DFT results

With r²SCAN+rVV10, we obtain for the etch step (*O)3Si(CH3) + HF(g) + H2O(g) → (*O)2SiF(CH3) + *OH + H2O(g) (HF breaking the Si-O back bond, with H2O as the proton's relay) on amorphous SiO2 with 4.1 Si-CH3 per nm² (at the Si that starts bonded to O at 1.62, O at 1.64, O at 1.67 and C at 1.85 Å, whose 1.62 Å bond breaks, 1.45 nm² cell) (remark: may include the release of crowding strain; one patch of a glass that a learned potential made; one site of one small amorphous model) a length of the new Si-F bond in the product of 1.59 Å and a length of the new O-H bond in the product of 0.96 Å. Calculations on the etch step (*NH)2(*O)SiF + HF(g) + NH3(g) → (*NH)(*O)SiF2 + *NH2 + NH3(g) (HF breaking the Si-N back bond, with NH3 as the proton's relay) on amorphous Si2N2O with NH2, OH and NH surface densities of 1.7, 3.4 and 3.4 nm⁻², respectively (on the Si atom starting with Si–F (1.59 Å), Si–O (1.64 Å) and Si–N (1.69, 1.71 Å) bonds, rupture of the 1.71 Å bond, 1.18 nm² per cell) with r²SCAN+rVV10 (remark: its edge-sharing tetrahedra may be unusually reactive; one patch of a glass that a learned potential made; one site of one small amorphous model; the surface is metastable, as it has a lower form) yield a length of the new Si-F bond in the product of 1.58 Å and a length of the new N-H bond in the product of 1.01 Å. With r²SCAN+rVV10, we obtain for the etch step (*Ge)(*GeH)(*Si)Si(OH) + HF(g) + H2O(g) → (*Ge)(*GeH)SiF(OH) + *SiH + H2O(g) (HF breaking the Si-Si back bond, with H2O as the proton's relay) on Si0.5Ge0.5(100) with coadsorbed OH (on every dimer Si) and H (on every dimer Ge) in an alternating-side pattern along the row (reactant geometry at Si: r(Si–O) = 1.66, r(Si–Si) = 2.36, r(Si–Ge) = 2.40 and 2.47 Å, scissile bond 2.36 Å, A_cell = 1.22 nm²) (remark: one random arrangement of the alloy; other bonds change too) a length of the new Si-F bond in the product of 1.61 Å and a length of the new Si-H bond in the product of 1.49 Å. With r²SCAN+rVV10, we obtain for the etch step (*N)3Si(NH2) + HF(g) + H2O(g) → (*N)3SiF + H2O(g) + NH3(g) (HF replacing NH2, with H2O as the proton's relay) on β-Si3N4(10-10) surface with 4.5 NH2 groups and 4.5 NH groups per nm² (computational cell spanning 1.32 nm² in the surface plane) a length of the new Si-F bond in the product of 1.62 Å. With r²SCAN+rVV10, we obtain for the etch step (*Si)3Si• + COF2(g) → (*Si)3SiF + COF(g) (the dangling bond taking F from COF2) on Si(111) surface with each topmost Si atom bonded to one H atom (computational cell spanning 1.15 nm² in the surface plane) a length of the new Si-F bond in the product of 1.62 Å.